First-principles data

| Crystal | Case | Theory | Remark | log10(net TOF / s⁻¹) at 150 °C, without competing reactions | log10(net TOF / s⁻¹) at 250 °C, without competing reactions | log10(net TOF / s⁻¹) at 350 °C, without competing reactions |
|---|---|---|---|---|---|---|
| amorphous SiO2 with 4.1 OH/nm² | reaction O-[C3H9Si]* + AlEt3 → O-AlEt2* + [C3H9Si]Et (AlEt3 = triethylaluminium) at a full inhibitor layer of (dimethylamino)trimethylsilane (bound by SiMe3(NMe2) + H* → SiC3H9* + C2H7N; 2.8 per nm²), in-plane cell area 1.45 nm², pressure of the gas 10 Pa | transition-state theory on HSE06-D3(BJ)//r2SCAN+rVV10 | not checked against measurements; one patch of a glass that a learned potential made; the slab has a lower form; with estimated vibrations | -19.9 | -16.8 | -14.6 |
| amorphous Si3N4 surface with 4.3 NH2 nm⁻² and 4.3 NH nm⁻² | reaction [C5H7O2]* + Ru(dmpd)2 → dmpd* + [C5H7O2]Ru(dmpd) (Ru(dmpd)2 = bis(2,4-dimethylpentadienyl)ruthenium) at a full inhibitor layer of acetylacetone (enol) (bound by Hacac + NH2* → C5H7O2* + NH3; 3.4 per nm²), less one molecule per cell,, in-plane cell area 1.16 nm², pressure of the gas 10 Pa | transition-state theory on r2SCAN+rVV10 | not checked against measurements; from a constrained structure, not a true saddle; its edge-sharing tetrahedra may be unusually reactive; one patch of a glass that a learned potential made; the final products' energy is unknown; the slab has a lower form; with estimated vibrations | -77.8 | -63.4 | -53.5 |